First-principles data

| Crystal | Space group | Theory | Remark | Calculated bandgap [eV] |
|---|---|---|---|---|
| Na2RbP | Fm-3m, #225 | LAK | - | 1.91 |
| PrThCo2C2 | P-4m2 | r²SCAN | 4f levels left out | 0.00 |
| Th3Ga2P2 | R-3m | HSE06 | - | 0.00 |
| Os3TiO8 | P2, #3 | PBEsol | - | 0.00 |
| NiBF6 | P-1 | r2SCAN+U | - | 1.41 |
| Mn3Pd7 | C2/m | r²SCAN | - | 0.00 |
| TaHf2C | P-3m1, #164 | r²SCAN | - | 0.00 |
| Ta2Se5 | P21/m | r2SCAN+rVV10 | - | 0.00 |
| Cs4TiO4 (cesium orthotitanate) | P-421c, #114 | r2SCAN+U | - | 3.77 |
| CoSrN | Cmcm, #63 | HSE06 | - | 0.94 |
| AlGa2B3 | P-3m1, #164 | r²SCAN | - | 0.00 |
| HfSi6 | Pmma, #51 | r²SCAN | - | 0.00 |